First-principles data

* polar Pca2₁ phase of ZrO2 with 3.12 cat.% Zn and compensating vacancies on 1.56% of O sites, (111) thin film, in-plane biaxial strain +2%, one Zr31ZnO63 quasirandom supercell, homogeneous ferroelectric switching along the polar/spacer layer-exchange path: DFT-r2SCAN (remark: not checked against measurements) switching barrier 23.4 meV per formula unit, energy of the reversed state relative to the start, with the dopants left in place 11.0 meV per formula unit, spontaneous polarization (half the charge switched along c) 40.6 μC/cm²
* polar Pca2₁ phase of HfO2 with 6.25 cat.% Lu and compensating vacancies on 1.56% of O sites, (001) thin film, in-plane biaxial strain 0%, one Hf30Lu2O63 quasirandom supercell, homogeneous ferroelectric switching along the polar/spacer layer-exchange path: r2SCAN+rVV10 (remark: not checked against measurements) switching barrier 67.5 meV per formula unit, energy of the reversed state relative to the start, with the dopants left in place 13.7 meV per formula unit, spontaneous polarization (half the charge switched along c) 50.1 μC/cm²
* polar Pca2₁ Hf0.5Zr0.5O2 with cation-site fractions of 3.12% La and 3.12% P, all stresses relaxed to zero, one SQS model Hf15Zr15LaPO64, homogeneous (not domain-wall) switching with polar and spacer layers swapped: DFT-r2SCAN (remark: not checked against measurements) switching barrier 56.0 meV per formula unit, energy of the reversed state relative to the start, with the dopants left in place 26.6 meV per formula unit, spontaneous polarization (half the charge switched along c) 45.5 μC/cm²
* polar orthorhombic (Pca21) HfO2 with Ba on 6.25% of the cation sites and Ta on 12.5% of the cation sites, stress-free, one quasi-random Hf26Ta4Ba2O64 cell, uniform polarization reversal with oxygen crossing the cation planes, through Pbcm: r2SCAN+rVV10 (remark: not checked against measurements) switching barrier 101.7 meV per formula unit, energy of the reversed state relative to the start, with the dopants left in place 2.2 meV per formula unit, spontaneous polarization (half the charge switched along c) 64.6 μC/cm²